DFT results

Calculations on a neutral Ti-on-Pb antisite in Pb2HfTiO6 (space group Pmm2) (30-atom cell) with GGA-PBE yield a net μ<sub>spin</sub> per cell of 2 μB and a maximum site-projected spin moment of 1.328 μB.

With r²SCAN, we obtain for a neutral As antisite on the In site (As<sub>In</sub>) (site 1 of 2) in rhombohedral ordered In<sub>0.5</sub>Ga<sub>0.25</sub>Al<sub>0.25</sub>As (space group R3m, rhombohedral) (periodic cell with 32 atoms) a net μ<sub>spin</sub> per cell of 0.076 μB and a maximum site-projected spin moment of 0.016 μB.

Calculations on a neutral Li vacancy in NaLiTaNbO6 (space group R3) (40-atom cell) with GGA-PBE yield a net μ<sub>spin</sub> per cell of 0.989 μB and a maximum site-projected spin moment of 0.074 μB.

With PBEsol+D3(BJ), we obtain for Hg substituting for Ga in a sheet of GaSe (under -1% of biaxial strain in its plane, 12.5% Hg) (remark: doubtful: the moment doesn't fit the electron count, so bands are partly filled on this k-mesh) a net μ<sub>spin</sub> per cell of 0.750 μB and a maximum site-projected spin moment of 0.066 μB.